Calculated properties

When an ordered monolayer of C6H6O (R-OH → RO* + ½ H2, R = phenyl) on bare (111)-oriented iridium surface (areal density 3.93 nm⁻², 2-molecule supercell) is calculated with rev-vdW-DF2 (remark: this kind of calculation missed its lab check; such tilts were far too large; a ring has leant over, and binds through its carbons), the average cant angle of the tails, measured from the surface normal is 60 °.